Simulation summary

Hg3Zn3Se4Te2 (P3m1), ε_[0001] = -1.5%, uniaxial | Stillinger-Weber (force field) | atomic volume: 27 Å3/atom
MoAu8 (I4/mmm) | PBEsol | magnetization M: 0.2 μ_B/atom
C4HN5 (P21/c) | HSE06+D3(BJ) | calculated Eg (direct): 5.130 eV
TlAlF6 (R-3) | WC | hole conductivity effective mass (directional harmonic mean): 2.713 m_e